First-principles data

Calculations on Th diffusion along the coincidence interface of Ir(111) with Si-terminated 3C-SiC(111) (matched at 4:3 surface cells, rotated by 30°, SiC strained by 1.9% and 1.9%) with DFT (PBEsol) (remark: the same calculation in r2SCAN missed its lab check; an idealized interface) yield a substitutional thorium energy relative to the most stable thorium state there of 0.00 eV and an energy of the Th–vacancy pair on the Ir lattice sites above the Th ground-state configuration there of 0.68 eV.